PBEsol predicts that the ordered Ga0.2Al0.8N(100) surface (I-4) (3.5 Å thick film) has a surface formation energy of 3.52 J m⁻².
PBEsol gives a Mn-for-Cr substitution (MnCr) in a sheet of CrPS3Te (1-in-6 replacement) a work function φ of 5.09 eV.
PBEsol gives Sb substituting for Sn (8-fold site) in Rh5Sn3 (Cmmm) (1 in 12) a density of states N(E) averaged over approximately E_F ± 0.4 eV of 0.507 states/eV per atom.
PBEsol+D3(BJ) predicts that the AlCu2(11-20) surface (P-3m1) (8.2 Å thick film) has a work function φ of 4.71 eV.
PBEsol predicts that a Pt-for-Ru substitution (PtRu) (16-fold site) in Ru4Cr9 (R-3m) (1-in-16 replacement) has a density of states N(E) averaged over approximately E_F ± 0.4 eV of 1.067 states/eV per atom.
r²SCAN gives the ordered Mg0.8Zn0.2Ag(110) surface (P4/mmm) (4.6 Å thick film) a work function φ of 3.90 eV.
HSE12 predicts that the Bi2SSe2(010) surface (Pnma) (4.1 Å thick film) has a theoretical band-gap energy of 2.50 eV.
PBEsol predicts that the Ag2SiS3(100) surface (Cmc2_1) (5.7 Å thick film) has a theoretical smallest valence-to-conduction band gap at the same k-point of 2.147 eV.
HSE06 gives the antifluorite potassium polonide(111) surface (4.8 Å thick film) a theoretical band-gap energy of 2.23 eV.
r²SCAN predicts that the HgKS(001) surface (C2/m) (14.2 Å thick film) has a theoretical band-gap energy of 1.35 eV.
r²SCAN gives Au4Pt (I4/m) a mean atomic volume of 17.0 A^3/atom.
r²SCAN gives a neutral Ba vacancy (VBa) (13-fold site) in Bi2Ba5O2 (P4/mmm) (36-atom supercell) an average outward displacement of the defect's nearest neighbors of 0.217 Å and a displacement d_max of the most displaced host atom of 0.312 Å.
HSE06 gives the ordered Ga0.6Al0.4As0.4Sb0.6(100) surface (I-4m2) (4.2 Å thick film) (remark: doubtful: the cells may differ in a second way, such as a distortion that only some of them made, so their differences needn't come from the stated change) a theoretical band-gap energy of 1.64 eV.
HSE06 gives the CoSnGe(110) surface (F-43m) (18.7 Å thick film) a density of states N(E) averaged over approximately E_F ± 0.2 eV of 0.403 states/eV per atom.
r2SCAN+rVV10 gives ScPtNiGa (P63mc) (remark: doubtful: it includes the strain energy of another functional's geometry) a formation enthalpy of -0.86 eV/atom.
vdW-DF predicts that Al2In2NAs3 (Pmm2) has a density of states N(E) averaged over approximately E_F ± 0.4 eV of 0.059 states/eV per atom.